Computed values

Mg2ZnTe3 [Cc, monoclinic]
functional: the Wannier-Mott model (on r2SCAN's masses and permittivity)
remark: by the Wannier-Mott model
computed Eb of the optical-gap exciton: 0.05 eV

Sn2O3 [P2_1/c, monoclinic]
functional: the Wannier-Mott model (on r2SCAN's masses and permittivity)
remark: by the Wannier-Mott model
computed Eb of the optical-gap exciton: 0.19 eV